Simulation summary

According to PBEsol+DMFT, GeRuSi in Pnma has a largest screened d-shell local moment in the paramagnetic phase of 0.022 Bohr magnetons, a maximum instantaneous local moment of a d shell of 1.433 Bohr magnetons and a quasiparticle mass enhancement of 1.055.

According to DFT (LDA), Ba3ZrTi2O9 (barium zirconium titanium oxide) in Pmm2, No. 25 has a calculated bandgap of 2.1 eV.

At the SevenNet-0 (machine-learned potential) level, LuGaB2O6 in R-3, No. 148 ((0001) biaxial strain, ε = +3%) shows a cell volume per atom of 10 Å3/atom.

According to DFT-r2SCAN, Hf3Sn intermetallic in Pm-3n, No. 223 (with the lattice vectors of Nb3Sn) has a Poisson's ratio (Hill) of 0.342, an isotropic aggregate V_P of 4.495 km/s, a S-wave velocity of the polycrystalline material of 2.203 km/s and a θ_D^el of 277.8 K.